Calculated properties

We ran BEEF-vdW on rescaled rev-vdW-DF2 geometries on substitutional Mg at the Si site 2.6 Å below the Si/Ti-terminated Ti5Si3(0001) surface (remark: the same calculation in rev-vdW-DF2 missed its lab check on pure metals; run without spin, though it may be magnetic) and found that its substitution energy of Mg for Si relative to bulk Mg and bulk Si is 3.24 eV.
When Si-terminated C49-TiSi2(021) with Hf in place of one Si atom 5.1 Å below the surface (a<c<b cell choice) is calculated with rev-vdW-DF2 (remark: this method missed its lab check on pure metals; the real surface would probably be partly covered by its own adatoms), the substitution energy of Hf for Si relative to bulk Hf and bulk Si is 1.89 eV.
When H-doped Ru(0001) (one substitutional H in the topmost layer) (H relaxed to one side of the vacancy, including the energy of vacancy formation) is calculated with BEEF-vdW on rescaled rev-vdW-DF2 geometries (remark: the same calculation in rev-vdW-DF2 missed its lab check on pure metals), the E_subst(H_Ru) relative to ½ H2(g) and Ru(s) is 0.98 eV and the segregation energy relative to the equivalent site 4.2 Å below the surface (negative if this site is favored) is -1.70 eV.
When Rh substituted for a single top-layer atom at the (100) face of ferromagnetic Ni is calculated with rev-vdW-DF2 (remark: this method missed its lab check on pure metals), the Rh-for-Ni substitutional energy E_subst (reference states: pure solid Rh, pure ferromagnetic solid Ni) is 0.11 eV and the segregation energy relative to the equivalent site 5.2 Å below the surface (negative if this site is favored) is -0.04 eV.
When Ag on one N site 4.3 Å below the TiN(100) surface is calculated with r²SCAN+rVV10 on rescaled rev-vdW-DF2 geometries (remark: the same calculation in rev-vdW-DF2 missed its lab check on pure metals), the ΔE_sub for Ag replacing N, bulk Ag and gas-phase NH3 − 3/2 H2 references is 8.59 eV.
When Sc_Mo in MoSi2(10-11) (hexagonal, Si termination, site depth 4.6 Å) is calculated with r²SCAN+rVV10 on rescaled rev-vdW-DF2 geometries (remark: the same calculation in rev-vdW-DF2 missed its lab check on pure metals), the substitution energy of Sc for Mo relative to bulk Sc and bulk Mo is 0.67 eV.
We ran RPBE on rescaled rev-vdW-DF2 geometries on substitutional I at the Si site 3.4 Å below the Si/Ti-terminated TiSi(210) surface (axes b < c < a) (remark: the same calculation in rev-vdW-DF2 missed its lab check on pure metals) and found that its I_Si defect formation energy with chemical potentials fixed by gas-phase HI minus ½ H2 for I and the elemental solid for Si is 4.45 eV and its segregation energy relative to the equivalent site 5.0 Å below the surface (negative if this site is favored) is 0.04 eV.